Relaxed structures from a DFT study of interstitial Ag in Al4Sb3As (P-43m)

They can include metastable forms and reference structures, such as a clean host or a free molecule. Learned potentials proposed many of the starting structures, and made any amorphous part.

A periodic cell (AgAl24As6Sb18, charge +1), relaxed in r2SCAN+rVV10:
49
Lattice="-6.0351 -6.0351 6.0351 -6.0351 6.0351 6.0351 -6.0351 0 -12.0703" pbc="T T T"
Al -7.499 1.434 -7.475
Sb -9.055 -3.017 -6.067
As -6.016 0.017 -6.051
Sb -9.054 3.016 -6.036
Al -10.665 -4.624 -4.628
Al -7.442 -1.419 -4.619
Al -4.593 1.437 -4.569
Al -10.64 1.452 -4.606
Sb -12.105 -3.016 -3.021
Ag -9.044 -3.027 -3.028
Sb -15.088 -0.007 -3.014
Sb -9.053 0.025 -3.016
Sb -3.013 -0.006 -3.018
Sb -12.071 3.016 -3.02
Sb -6.034 3.017 -3.011
Al -13.507 1.435 -1.461
Al -10.661 -1.418 -1.41
Al -4.577 -1.425 -1.42
Al -7.462 1.451 -1.425
Al -10.63 4.57 -1.434
Sb -9.049 -3.016 0.029
As -12.089 0.018 0.024
As -6.025 0.011 0.011
Sb -9.048 3.016 0.004
Al -13.508 -1.466 1.439
Al -10.603 1.436 1.444
Al -7.458 -1.43 1.453
Al -4.582 1.457 1.457
Al -7.483 4.577 1.458
Sb -6.034 -3.021 3.019
Sb -15.086 -0.027 3.02
Sb -9.048 -0.007 3.02
Sb -3.019 -0.008 3.015
Sb -12.034 3.018 3.027
Sb -6.035 3.015 3.021
Al -7.487 -4.581 4.584
Al -10.609 -1.457 4.589
Al -4.61 -1.425 4.585
Al -13.47 1.406 4.636
Al -7.485 1.455 4.584
Al -4.585 4.579 4.583
Sb -9.049 -3.022 6.039
As -6.045 0.01 6.03
Sb -9.054 3.013 6.035
As -6.059 6.011 6.014
As -12.042 -0.027 6.064
Al -7.491 -1.429 7.46
Al -10.613 1.455 7.493
Al -7.492 4.577 7.484

A periodic cell (AgAl24As6Sb18, charge +3), relaxed in r2SCAN+rVV10:
49
Lattice="-6.0351 -6.0351 6.0351 -6.0351 6.0351 6.0351 -6.0351 0 -12.0703" pbc="T T T"
Sb -9.048 -0.016 -9.047
Al -7.507 1.434 -7.466
Al -10.614 4.573 -7.484
As -6.014 0.01 -6.071
Sb -9.089 -3.049 -6.025
Sb -9.045 3.02 -6.032
Al -10.709 -4.674 -4.623
Al -13.509 -1.392 -4.592
Al -7.43 -1.368 -4.613
Al -4.613 1.435 -4.594
Al -10.645 1.472 -4.617
Sb -12.097 -3.038 -3.014
Ag -9.05 -3.025 -3.018
Sb -15.094 0.001 -3
Sb -3.008 0.002 -3.033
Sb -9.055 0.051 -3.018
Sb -12.082 3.011 -3.029
Sb -6.02 3.009 -3.002
Al -10.671 -1.37 -1.412
Al -4.589 -1.39 -1.434
Al -13.491 1.438 -1.437
Al -7.458 1.468 -1.417
Al -10.633 4.564 -1.44
Sb -9.018 -3.048 -0.006
As -12.091 0.011 0.039
As -6.015 0.028 0.001
Sb -9.058 3.015 0.001
Al -13.502 -1.47 1.446
Al -1.47 -1.456 1.428
Al -7.426 -1.385 1.445
Al -10.597 1.435 1.436
Al -7.488 4.572 1.448
Al -4.587 1.461 1.457
Sb -6.034 -3.037 3.02
Sb -15.085 -0.037 3.022
Sb -9.055 -0.014 3.012
Sb -12.04 3.003 3.017
Sb -6.034 3.007 3.02
Al -7.489 -4.59 4.584
Al -10.594 -1.455 4.609
Al -4.64 -1.385 4.596
Al -13.426 1.367 4.631
Al -7.48 1.46 4.582
As -6.054 0.028 6.038
Sb -9.086 2.996 6.011
As -6.073 5.983 5.995
Sb -9.019 -3.035 6.062
As -12.028 -0.053 6.078
Al -10.613 1.445 7.493

A periodic cell (AgAl24As6Sb18, charge -1), relaxed in r2SCAN+rVV10:
49
Lattice="-6.0351 -6.0351 6.0351 -6.0351 6.0351 6.0351 -6.0351 0 -12.0703" pbc="T T T"
Sb -9.037 -0.011 -9.048
Al -7.464 1.478 -7.5
As -6.008 0.071 -6.064
Sb -9.077 -2.994 -6.045
Sb -9.039 3.021 -6.042
Al -10.666 -4.632 -4.637
Al -7.44 -1.416 -4.626
Al -10.623 1.476 -4.59
Al -4.578 1.488 -4.607
Sb -12.07 -3 -3.043
Ag -9.052 -3.031 -3.016
Sb -6.029 -3.003 -2.991
Sb -15.074 -0.003 -2.999
Sb -9.056 0.028 -3.012
Sb -3.025 0 -3.039
Sb -12.08 3.029 -3.016
Al -10.669 -1.413 -1.395
Al -4.579 -1.419 -1.429
Al -13.524 1.488 -1.426
Al -7.476 1.476 -1.445
Al -10.633 4.586 -1.433
Sb -9.025 -2.995 0.01
As -6.022 0.02 -0.001
As -12.105 0.079 0.043
Sb -9.059 3.02 0.008
Al -13.507 -1.449 1.442
Al -7.448 -1.422 1.457
Al -4.573 1.428 1.453
Al -10.633 1.476 1.468
Al -7.475 4.553 1.479
Sb -12.056 -3.005 3.017
Sb -6.038 -3.04 3.02
Sb -15.09 -0.025 3.022
Sb -9.062 -0.013 3.015
Sb -6.038 2.973 3.023
Al -7.473 -4.645 4.581
Al -10.579 -1.484 4.616
Al -4.618 -1.421 4.578
Al -13.469 1.401 4.641
Al -7.501 1.431 4.594
Al -4.589 4.551 4.557
Sb -9.016 -3.055 6.043
As -6.043 0.02 6.035
Sb -9.093 2.988 6.039
As -6.059 5.942 5.989
As -12.034 -0.095 6.081
Al -7.486 -1.422 7.463
Al -10.63 1.392 7.497
Al -7.516 4.555 7.459

A periodic cell (AgAl24As6Sb18, atomic moments summing to 0.3 μB), relaxed in r2SCAN+rVV10:
49
Lattice="-6.0351 -6.0351 6.0351 -6.0351 6.0351 6.0351 -6.0351 0 -12.0703" pbc="T T T"
Sb -9.045 -0.008 -9.053
Al -7.482 1.457 -7.489
Sb -9.065 -3.005 -6.056
As -6.011 0.044 -6.06
Sb -9.048 3.017 -6.039
Al -10.663 -4.63 -4.631
Al -7.439 -1.417 -4.624
Al -10.633 1.462 -4.597
Al -4.585 1.462 -4.588
Sb -12.087 -3.009 -3.033
Ag -9.048 -3.027 -3.022
Sb -6.014 -3.01 -3
Sb -15.084 -0.006 -3.006
Sb -9.052 0.028 -3.016
Sb -3.019 -0.004 -3.028
Sb -12.075 3.022 -3.017
Al -10.663 -1.416 -1.406
Al -4.577 -1.424 -1.425
Al -13.517 1.46 -1.443
Al -7.469 1.462 -1.434
Al -10.63 4.576 -1.435
Sb -9.038 -3.006 0.022
As -12.094 0.045 0.031
As -6.024 0.015 0.005
Sb -9.054 3.017 0.007
Al -13.507 -1.46 1.44
Al -7.455 -1.425 1.456
Al -4.578 1.443 1.454
Al -10.619 1.456 1.457
Al -7.479 4.566 1.467
Sb -12.063 -3.013 3.021
Sb -6.036 -3.029 3.02
Sb -15.087 -0.03 3.02
Sb -9.055 -0.008 3.02
Sb -6.037 2.995 3.021
Al -7.482 -4.611 4.583
Al -10.597 -1.469 4.602
Al -4.611 -1.423 4.582
Al -13.473 1.405 4.636
Al -7.492 1.445 4.588
Al -4.588 4.565 4.572
Sb -9.034 -3.036 6.042
As -6.043 0.015 6.033
Sb -9.072 3.001 6.038
As -6.059 5.979 6.003
As -12.042 -0.057 6.07
Al -7.489 -1.425 7.464
Al -10.622 1.424 7.494
Al -7.503 4.566 7.473

A periodic cell (AgAl24As6Sb18, charge +2, atomic moments summing to 0.5 μB), relaxed in r2SCAN+rVV10:
49
Lattice="-6.0351 -6.0351 6.0351 -6.0351 6.0351 6.0351 -6.0351 0 -12.0703" pbc="T T T"
Sb -9.05 -0.013 -9.049
Al -7.505 1.434 -7.467
Al -10.617 4.575 -7.484
As -6.015 0.015 -6.062
Sb -9.071 -3.032 -6.048
Sb -9.05 3.019 -6.032
Al -10.688 -4.645 -4.623
Al -7.432 -1.397 -4.618
Al -4.606 1.433 -4.578
Al -10.643 1.458 -4.613
Sb -12.104 -3.026 -3.015
Ag -9.047 -3.025 -3.022
Sb -15.091 -0.003 -3.008
Sb -9.052 0.032 -3.016
Sb -3.01 -0.003 -3.024
Sb -12.074 3.014 -3.025
Sb -6.029 3.013 -3.005
Al -13.495 1.434 -1.452
Al -10.669 -1.397 -1.411
Al -4.58 -1.41 -1.425
Al -7.459 1.456 -1.418
Al -10.633 4.569 -1.435
Sb -9.034 -3.032 0.014
As -12.089 0.015 0.031
As -6.017 0.018 0.007
Sb -9.053 3.016 0.001
Al -13.504 -1.468 1.441
Al -7.439 -1.406 1.449
Al -10.598 1.435 1.437
Al -4.585 1.459 1.458
Al -7.485 4.574 1.452
Sb -6.035 -3.03 3.019
Sb -15.086 -0.03 3.019
Sb -9.053 -0.013 3.015
Sb -12.032 3.012 3.019
Sb -6.034 3.013 3.021
Al -7.489 -4.585 4.586
Al -10.606 -1.454 4.6
Al -4.628 -1.404 4.589
Al -13.448 1.391 4.629
Al -7.483 1.458 4.582
Sb -9.038 -3.027 6.049
As -6.051 0.018 6.033
Sb -9.067 3.005 6.027
As -6.064 6 6.004
As -12.039 -0.036 6.07
Al -7.484 -1.412 7.468
Al -10.613 1.449 7.491
Al -7.495 4.58 7.473

A periodic cell (AgAl48As12Sb36, charge -1), relaxed in r2SCAN+rVV10:
97
Lattice="6.0351 12.0703 6.0351 6.0351 6.0351 -12.0703 -6.0351 12.0703 -6.0351" pbc="T T T"
Sb -0.004 15.094 -15.085
Al 1.446 16.659 -13.511
Sb 3.025 9.051 -12.074
As 0.011 12.079 -12.073
Sb 3.028 15.093 -12.066
As 0.003 18.115 -12.067
As 6.065 18.062 -12.036
Sb 3.021 21.131 -12.05
Al 4.579 10.637 -10.622
Al 1.457 13.529 -10.626
Al -1.446 16.666 -10.621
Al 4.599 16.653 -10.603
Al 1.45 19.569 -10.614
Al 4.587 22.71 -10.615
Sb 3.019 6.038 -9.053
Sb 0.001 9.058 -9.052
Sb 6.016 9.057 -9.053
Sb -3.018 12.072 -9.053
Sb 0.012 15.09 -9.059
Sb 3.039 18.115 -9.069
Sb 6.043 21.127 -9.057
Sb 3.015 24.158 -9.052
Sb 3.02 12.08 -9.045
Sb 6.025 15.069 -9.032
Al 4.577 7.494 -7.48
Al 1.449 10.631 -7.483
Al 7.445 10.683 -7.45
Al -1.444 13.529 -7.496
Al 4.576 13.524 -7.456
Al 1.48 16.676 -7.52
Al 7.477 16.657 -7.483
Al 4.591 19.564 -7.488
Al 1.451 22.702 -7.49
Al 7.488 22.699 -7.486
Al 4.588 25.598 -7.482
Sb -3.018 15.092 -6.056
As 0.066 18.129 -6.096
Sb 3.019 3.024 -6.034
As -0.002 6.044 -6.025
Sb -3.014 9.058 -6.04
Sb 3.013 9.056 -6.025
As 0.003 12.08 -6.034
As 5.977 12.093 -5.966
Sb 3.015 15.104 -6.041
Sb 9.029 15.072 -6.026
As 6.035 18.109 -6.034
Sb 3.035 21.142 -6.041
Al 1.447 7.495 -4.58
Al -1.44 10.625 -4.59
Al 4.553 10.641 -4.553
Al -4.629 13.49 -4.631
Al 1.457 13.533 -4.588
Al 7.448 13.532 -4.567
Al 10.597 16.64 -4.596
Al -1.414 16.716 -4.623
Al 4.582 16.668 -4.585
Al 1.467 19.566 -4.624
Al 7.484 19.561 -4.589
Al 4.595 22.71 -4.59
Sb -0.003 3.015 -3.011
Sb -3.017 6.047 -3.017
Sb 3.024 6.045 -3.016
Sb 0.006 9.058 -3.01
Sb 6.031 9.068 -3.021
Sb -3.019 12.048 -3.02
Sb 2.999 12.08 -2.995
Ag -3.019 15.09 -3.021
Sb 0.023 15.095 -3.014
Sb 6.029 15.108 -3
Sb 3.017 18.122 -3.022
Sb 0.009 21.106 -3.042
Al 1.449 4.602 -1.458
Al 4.614 7.491 -1.463
Al -1.451 19.57 -1.452
Al 1.441 22.674 -1.476
Al -1.444 7.49 -1.446
Al 1.463 10.62 -1.436
Al -1.411 13.488 -1.413
Al 4.583 13.528 -1.445
Al 1.457 16.675 -1.449
Al 7.481 16.675 -1.442
Al 4.588 19.561 -1.449
As 0.004 6.036 0.004
Sb 3.037 9.036 -0.012
As 6.038 12.073 -0.001
Sb 3.013 15.092 0.008
As -0.001 18.113 -0.001
Al 1.448 7.5 1.446
Al 4.588 10.622 1.441
Al 7.483 13.527 1.447
Al 1.446 19.568 1.444
Al 1.451 13.51 1.451
Al 4.586 16.665 1.452
Sb 3.016 6.056 3.016
Sb 3.017 12.064 3.016
Al 4.584 13.504 4.583
As 6.003 12.01 6.001

A periodic cell (AgAl48As12Sb36, atomic moments summing to 0.3 μB), relaxed in r2SCAN+rVV10:
97
Lattice="6.0351 12.0703 6.0351 6.0351 6.0351 -12.0703 -6.0351 12.0703 -6.0351" pbc="T T T"
Sb -0.005 15.09 -15.086
Al 1.438 16.652 -13.506
As 0.005 12.079 -12.071
Sb 3.024 15.091 -12.063
As 0 18.11 -12.067
Sb 3.017 21.121 -12.039
Al 4.577 10.642 -10.633
Al 1.45 13.525 -10.623
Al -1.449 16.664 -10.62
Al 4.593 16.65 -10.606
Al 1.438 19.551 -10.606
Al 4.597 22.71 -10.612
Sb 0 9.056 -9.052
Sb 0.008 15.094 -9.055
Sb 3.034 18.109 -9.062
Sb 6.038 21.119 -9.053
Sb 3.014 24.147 -9.052
Sb 6.005 9.054 -9.049
Sb 3.019 12.078 -9.048
Sb 6.027 15.074 -9.035
Al 4.571 7.478 -7.474
Al 1.45 10.628 -7.487
Al -1.436 13.513 -7.502
Al 4.573 13.526 -7.47
Al 1.469 16.67 -7.508
Al 7.478 16.659 -7.483
Al 4.587 19.558 -7.483
Al 1.448 22.698 -7.486
Al 7.481 22.699 -7.484
Al 4.585 25.592 -7.482
Al 7.446 10.674 -7.446
Sb -3.013 15.087 -6.067
As 0.045 18.132 -6.079
Sb 3.02 3.023 -6.036
As 0.001 6.043 -6.031
Sb -3.014 9.056 -6.041
Sb 3.016 9.061 -6.029
As 0.005 12.075 -6.037
As 5.993 12.095 -5.991
Sb 3.014 15.102 -6.041
Sb 9.035 15.076 -6.031
As 6.034 18.106 -6.035
Sb 3.029 21.136 -6.037
Sb 9.054 21.122 -6.038
Al 1.449 7.491 -4.588
Al -1.433 10.617 -4.598
Al 4.564 10.635 -4.566
Al -4.632 13.485 -4.633
Al 1.465 13.515 -4.598
Al 7.466 13.529 -4.572
Al 10.603 16.644 -4.593
Al -1.409 16.709 -4.626
Al 4.586 16.663 -4.588
Al 1.464 19.565 -4.605
Al 7.48 19.558 -4.589
Al 4.593 22.705 -4.59
Sb 0 3.016 -3.016
Sb -3.017 6.037 -3.018
Sb 3.022 6.044 -3.017
Sb 0.009 9.055 -3.012
Sb 6.031 9.067 -3.021
Sb -3.018 12.043 -3.019
Sb 3.007 12.073 -3.001
Ag -3.014 15.087 -3.024
Sb 0.034 15.087 -3.018
Sb 6.034 15.1 -3.007
Sb 3.018 18.113 -3.022
Sb 9.051 18.104 -3.022
Sb 0.004 21.11 -3.035
Sb 3.014 24.139 -3.02
Al 1.438 4.607 -1.46
Al -1.452 7.493 -1.454
Al 4.602 7.492 -1.464
Al 4.589 19.556 -1.451
Al 1.444 22.678 -1.469
Al 1.463 10.615 -1.443
Al -1.405 13.481 -1.407
Al 4.589 13.522 -1.45
Al 1.46 16.676 -1.438
Al 7.481 16.669 -1.444
Al -1.44 19.568 -1.44
As -0.004 6.046 -0.005
Sb 3.035 9.04 -0.01
As 0.029 12.032 0.031
As 6.036 12.071 -0.002
Sb 3.018 15.084 0.003
As 0.005 18.115 0.005
Al 1.438 7.502 1.437
Al 4.588 10.624 1.442
Al 7.483 13.523 1.443
Al 4.589 16.664 1.445
Al 1.454 13.516 1.453
Al 1.452 19.566 1.45
Sb 3.016 6.068 3.016
Sb 3.017 12.066 3.017
Al 4.58 13.516 4.578
As 6.005 12.027 6.003

A periodic cell (AgAl48As12Sb36, charge +1), relaxed in r2SCAN+rVV10:
97
Lattice="6.0351 12.0703 6.0351 6.0351 6.0351 -12.0703 -6.0351 12.0703 -6.0351" pbc="T T T"
Sb -0.001 15.089 -15.084
Al 1.429 16.651 -13.497
Sb 3.014 9.055 -12.07
As 0 12.072 -12.07
Sb 3.015 15.089 -12.068
As -0.009 18.099 -12.06
Sb 3.016 21.122 -12.039
Al 4.576 10.642 -10.642
Al 1.445 13.517 -10.625
Al -1.458 16.649 -10.617
Al 4.582 16.648 -10.613
Al 1.43 19.536 -10.611
Al 4.605 22.709 -10.612
Sb 3.013 6.037 -9.051
Sb 6.001 9.054 -9.054
Sb -3.015 12.072 -9.057
Sb 3.016 12.073 -9.055
Sb 0.002 15.087 -9.055
Sb 3.021 18.107 -9.054
Sb 3.019 24.14 -9.05
Sb 6.036 15.087 -9.048
Sb 6.035 21.124 -9.05
Al 4.576 7.466 -7.465
Al 1.454 10.613 -7.493
Al -1.429 13.501 -7.494
Al 4.578 13.524 -7.489
Al 1.458 16.649 -7.493
Al 7.482 16.66 -7.481
Al 4.588 19.554 -7.48
Al 1.449 22.693 -7.48
Al 7.481 22.696 -7.48
Al 4.587 25.588 -7.479
Al 7.441 10.663 -7.443
Sb -3.018 15.09 -6.071
As 0.029 18.129 -6.062
As 0.001 6.036 -6.034
Sb -3.013 9.054 -6.036
Sb 3.016 9.052 -6.034
As 0.01 12.064 -6.044
As 6.009 12.093 -6.008
Sb 3.018 15.091 -6.034
Sb 9.049 15.086 -6.036
As 6.035 18.105 -6.035
Sb 3.021 21.127 -6.038
Al 1.446 7.482 -4.59
Al -1.427 10.616 -4.606
Al 4.577 10.614 -4.578
Al -4.633 13.477 -4.633
Al 1.46 13.5 -4.605
Al 7.488 13.526 -4.574
Al 10.611 16.649 -4.578
Al -1.405 16.7 -4.631
Al 4.59 16.658 -4.587
Al 1.461 19.562 -4.582
Al 7.48 19.554 -4.588
Al 4.59 22.694 -4.59
Sb 0.001 3.02 -3.021
Sb 3.016 6.038 -3.019
Sb 0.002 9.053 -3.02
Sb 6.037 9.056 -3.017
Sb -3.018 12.039 -3.019
Sb 3.017 12.071 -3.014
Ag -3.011 15.082 -3.03
Sb 0.035 15.088 -3.018
Sb 6.032 15.092 -3.014
Sb 3.021 18.105 -3.017
Sb -0.001 21.122 -3.021
Sb 6.034 21.123 -3.02
Al 1.428 4.608 -1.459
Al -1.458 7.491 -1.457
Al 4.582 7.49 -1.458
Al 1.458 10.612 -1.453
Al 1.458 22.684 -1.459
Al -1.404 13.475 -1.404
Al 4.59 13.519 -1.447
Al 1.46 16.676 -1.428
Al 7.481 16.659 -1.445
Al -1.43 19.563 -1.43
Al 4.591 19.553 -1.447
As -0.009 6.045 -0.009
Sb 3.022 9.051 0.001
As 0.028 12.043 0.027
As 6.036 12.07 0
Sb 3.021 15.089 0
Sb 9.05 15.087 -0.002
As 0.008 18.113 0.009
Al 1.429 7.494 1.429
Al 4.589 10.625 1.446
Al 7.483 13.519 1.445
Al 4.59 16.66 1.445
Al 1.458 13.527 1.458
Al 1.457 19.561 1.457
Sb 3.017 6.068 3.016
Sb 3.018 12.066 3.018
Sb 3.017 18.101 3.017
Al 4.577 13.528 4.578
As 6.008 12.042 6.008

A periodic cell (AgAl24As6Sb18, charge +1), relaxed in r2SCAN+rVV10:
49
Lattice="-6.0351 -6.0351 6.0351 -6.0351 6.0351 6.0351 -6.0351 0 -12.0703" pbc="T T T"
Al -7.474 1.427 -7.488
Sb -9.049 -2.993 -6.04
As -6.029 0 -6.037
Sb -9.05 2.997 -6.038
Al -7.459 -1.444 -4.581
Al -10.626 1.427 -4.591
Al -4.568 1.432 -4.599
Al -10.687 -4.527 -4.538
Sb -12.031 3.065 -3.07
Sb -12.102 -2.975 -2.974
Sb -6.02 -3.006 -3.017
Sb -9.042 0 -3.026
Sb -3.014 -0.009 -3.018
Sb -5.982 2.972 -2.974
Al -13.443 1.511 -1.509
Al -10.59 -1.442 -1.439
Al -4.585 -1.441 -1.442
Al -7.485 1.433 -1.434
Al -10.619 4.589 -1.436
Sb -9.044 -3.022 0.002
Ag -15.075 -0.019 -0.007
As -12.042 0.01 0.002
As -6.034 -0.006 -0.001
As -0.026 0.013 -0.008
Sb -9.047 3.019 -0.009
Al -7.481 -1.442 1.439
Al -1.474 -1.443 1.431
Al -4.582 1.434 1.43
Al -7.489 4.602 1.428
Al -13.432 -1.511 1.504
Al -10.608 1.467 1.46
Sb -6.049 -3.007 3.014
Sb -15.076 0.006 3.03
Sb -9.053 -0.008 3.011
Sb -3.023 -0.001 3.017
Sb -6.082 2.975 2.973
Al -4.666 4.533 4.53
Al -7.496 -4.569 4.571
Al -10.609 -1.432 4.604
Al -4.606 -1.443 4.575
Al -7.499 1.433 4.594
Al -13.49 1.471 4.587
Sb -9.054 -3.016 6.042
As -12.069 0.007 6.033
As -6.038 0 6.03
Sb -9.06 3.011 6.029
Al -7.478 -1.448 7.467
Al -10.648 1.471 7.479
Sb -9.057 0.009 9.031

A periodic cell (AgAl24As6Sb18, charge +1), relaxed in r2SCAN+rVV10 with forces of up to 0.21 eV/Å left:
49
Lattice="-6.0351 -6.0351 6.0351 -6.0351 6.0351 6.0351 -6.0351 0 -12.0703" pbc="T T T"
Al -7.539 1.467 -7.459
Sb -9.067 -2.987 -6.006
As -6.077 0.034 -6.03
Sb -9.082 3.058 -6.014
Ag -12.183 -3.149 -5.918
Al -7.513 -1.392 -4.559
Al -10.65 1.5 -4.563
Al -4.639 1.488 -4.592
Al -10.561 -4.635 -4.475
Sb -3.115 -0.031 -3.059
Sb -12.096 -2.98 -2.962
Sb -6.086 -2.995 -3.01
Sb -9.086 0.048 -3.008
Sb -12.11 3.05 -2.996
Sb -6.062 3.04 -3
Al -10.629 -1.385 -1.424
Al -4.657 -1.434 -1.428
Al -13.535 1.474 -1.425
Al -7.519 1.484 -1.436
Al -10.672 4.595 -1.407
Sb -9.088 -2.988 0.014
As -12.097 0.034 0.021
As -6.08 0.033 0.009
As -0.04 -0.002 0.017
Sb -9.089 3.033 0.016
Al -7.512 4.607 1.436
Al -13.523 -1.43 1.454
Al -7.541 -1.392 1.454
Al -1.495 -1.439 1.466
Al -10.659 1.483 1.466
Al -4.645 1.465 1.472
Sb -6.097 -2.988 3.011
Sb -9.09 0.046 3.032
Sb -3.045 0.037 3.013
Sb -6.075 3.059 3.022
Sb -15.071 -0.04 3.094
Al -7.608 -4.643 4.516
Al -10.668 -1.391 4.577
Al -4.61 -1.381 4.582
Al -13.542 1.486 4.618
Al -7.529 1.501 4.585
Al -4.62 4.599 4.598
Sb -9.129 -2.986 6.041
Sb -9.101 3.05 6.041
As -12.103 0.035 6.054
As -6.078 0.076 6.051
Al -7.564 -1.333 7.532
Al -10.661 1.481 7.487
Sb -9.121 0.068 9.103

A periodic cell (AgAl24As6Sb18, charge +1), relaxed in r2SCAN+rVV10:
49
Lattice="-6.0351 -6.0351 6.0351 -6.0351 6.0351 6.0351 -6.0351 0 -12.0703" pbc="T T T"
Al -7.473 -1.442 -10.617
Al -7.482 1.446 -7.485
Sb -9.135 -2.948 -6.135
As -6.053 0.007 -6.013
Sb -9.056 3.012 -6.049
Al -10.631 -4.601 -4.598
Al -7.488 -1.458 -4.583
Al -10.613 1.447 -4.595
Al -4.583 1.446 -4.58
Sb -12.073 -3.032 -3.034
Sb -9.041 0.007 -3.028
Sb -2.995 0.018 -3.021
Sb -12.067 3.01 -3.025
Sb -5.934 -2.948 -2.937
Al -10.561 -1.511 -1.512
Al -13.529 1.437 -1.49
Al -7.473 1.447 -1.454
Al -4.51 -1.348 -1.355
Al -10.705 4.517 -1.354
Sb -9.042 -3.034 -0.002
As -12.018 -0.048 -0.046
As -6.043 0.028 0.027
Sb -9.033 3.012 0.009
Al -13.518 -1.489 1.449
Al -7.485 -1.452 1.44
Al -10.575 1.438 1.463
Ag -13.565 1.499 1.494
Al -4.585 1.478 1.456
Al -7.471 4.592 1.452
Sb -12.056 -3.022 3.024
Sb -6.043 -3.021 3.003
Sb -9.041 -0.02 3.03
Sb -3.01 0.018 3.002
Sb -6.04 3.023 3.024
Sb -15.161 -0.095 3.091
Al -4.678 -1.35 4.511
Al -7.472 -4.575 4.595
Al -10.616 -1.453 4.595
Al -13.502 1.433 4.596
Al -7.496 1.466 4.583
Al -4.594 4.585 4.587
Sb -9.048 -3.015 6.033
As -12.059 -0.007 6.035
As -6.059 0.028 6.045
As -6.035 6.029 6.028
Sb -9.044 3.021 6.058
Al -7.484 -1.451 7.478
Al -10.621 1.447 7.483
Sb -9.064 -0.019 9.044

A periodic cell (AgAl24As6Sb18, atomic moments summing to 0.3 μB), relaxed in r2SCAN+rVV10 with forces of up to 0.11 eV/Å left:
49
Lattice="-6.0351 -6.0351 6.0351 -6.0351 6.0351 6.0351 -6.0351 0 -12.0703" pbc="T T T"
Al -10.606 -1.426 -7.497
Al -7.487 1.464 -7.498
Sb -9.042 -2.994 -6.06
As -6.031 0.035 -6.056
Sb -9.038 3.047 -6.061
Al -10.607 -4.572 -4.634
Al -7.467 -1.419 -4.631
Al -4.573 1.442 -4.603
Al -10.629 1.507 -4.62
Al -13.494 4.609 -4.607
Sb -12.087 -3.036 -3.073
Sb -9.043 0.035 -3.087
Sb -6.061 -2.935 -2.984
Sb -2.992 0.026 -3.028
Sb -12.057 3.057 -3.025
Al -10.65 -1.463 -1.518
Al -13.517 1.484 -1.483
Al -7.424 1.51 -1.513
Al -10.617 4.654 -1.471
Al -4.545 -1.408 -1.444
Sb -9.04 -3.03 -0.019
As -12.077 0.044 -0.025
Ag -9.072 0.042 -0.013
As -5.98 0.04 -0.01
Sb -9.035 3.102 -0.022
Al -13.508 -1.413 1.412
Al -4.538 1.492 1.434
Al -7.447 4.646 1.431
Al -7.422 -1.444 1.464
Al -10.659 1.547 1.487
Sb -12.024 -2.956 2.964
Sb -5.988 -3.029 3.014
Sb -15.073 0.028 2.978
Sb -9.034 0.046 3.034
Sb -3.002 0.011 2.998
Sb -6.005 3.054 2.982
Al -7.455 -4.572 4.581
Al -10.604 -1.418 4.581
Al -13.501 1.439 4.567
Al -7.431 1.502 4.576
Sb -9.02 -2.989 6.003
As -12.038 0.033 6.012
As -6.012 0.031 6.011
Sb -9.022 3.041 6.02
Al -7.457 -1.424 7.441
Al -10.581 1.464 7.455
Sb -9.026 0.009 9.022
Al -10.601 -1.425 10.597
As -12.051 0.01 12.046

A periodic cell (AgAl24As6Sb18, charge +1), relaxed in HSE06:
49
Lattice="-6.0351 -6.0351 6.0351 -6.0351 6.0351 6.0351 -6.0351 0 -12.0703" pbc="T T T"
Al -7.505 1.438 -7.479
Sb -9.056 -3.014 -6.071
As -6.012 0.021 -6.056
Sb -9.056 3.017 -6.036
Al -10.669 -4.631 -4.63
Al -7.44 -1.414 -4.622
Al -4.589 1.44 -4.564
Al -10.639 1.455 -4.604
Sb -12.109 -3.015 -3.02
Ag -9.045 -3.027 -3.026
Sb -15.087 -0.005 -3.014
Sb -9.052 0.035 -3.015
Sb -3.015 -0.005 -3.018
Sb -12.071 3.016 -3.021
Sb -6.032 3.017 -3.01
Al -13.512 1.439 -1.466
Al -10.662 -1.414 -1.408
Al -4.57 -1.428 -1.423
Al -7.463 1.455 -1.427
Al -10.628 4.563 -1.439
Sb -9.047 -3.015 0.037
As -12.091 0.02 0.026
As -6.023 0.01 0.012
Sb -9.047 3.017 0.005
Al -13.511 -1.473 1.443
Al -10.597 1.438 1.449
Al -7.46 -1.43 1.461
Al -4.577 1.459 1.46
Al -7.485 4.573 1.465
Sb -6.035 -3.019 3.019
Sb -15.087 -0.035 3.02
Sb -9.048 -0.006 3.022
Sb -3.02 -0.005 3.017
Sb -12.027 3.02 3.026
Sb -6.034 3.011 3.021
Al -7.493 -4.579 4.577
Al -10.604 -1.462 4.586
Al -4.609 -1.428 4.578
Al -13.468 1.403 4.636
Al -7.49 1.457 4.58
Al -4.582 4.574 4.575
Sb -9.048 -3.023 6.038
As -6.045 0.009 6.029
Sb -9.054 3.012 6.037
As -6.063 6.006 6.009
As -12.04 -0.029 6.067
Al -7.497 -1.43 7.463
Al -10.609 1.457 7.499
Al -7.498 4.573 7.489
